DFT results

## hexagonal cobalt (Co) (P63/mmc, no. 194), (0001) cleavage with S replacing Co atoms at the fracture plane, 4.78 S per nm² or 1 per 4 primitive cells of the plane, neutral cell, cut between atomic planes 1.98 Å apart
DFT-PBEsol results
remark: this method missed its lab check
change in the relaxed work of separation per S atom (its segregation energy from the crystal to the new surface, negative if it embrittles): -1.57 eV
relative change in the relaxed work of separation (from the pure crystal's): -23.7 %

## Cu (Fm-3m), cleavage through a sheet of S on Cu sites in the (111) plane, 4.52 S per nm² or 1 per 4 primitive cells of the plane, neutral cell, cut between atomic planes 2.06 Å apart
r2SCAN+rVV10 on r2SCAN geometries results
remark: the same calculation in r2SCAN missed its lab check
change in the relaxed work of separation per S atom (its segregation energy from the crystal to the new surface, negative if it embrittles): -1.51 eV
relative change in the relaxed work of separation (from the pure crystal's): -29.3 %

## cubic silicon (Si) (Fd-3m, no. 227), (111) cleavage with S replacing Si atoms at the fracture plane, 1.95 S per nm² or 1 per 4 primitive cells of the plane, neutral cell, cut between atomic planes 2.36 Å apart
DFT (r2SCAN) results
remark: not checked against measurements; may depend on the slab's thickness; less certain, as the guest may lift the face's reconstruction
change in the relaxed work of separation per S atom (its segregation energy from the crystal to the new surface, negative if it embrittles): -2.00 eV
relative change in the relaxed work of separation (from the pure crystal's): -20.6 %
relaxed work of separation (both faces together): 2.41 J/m²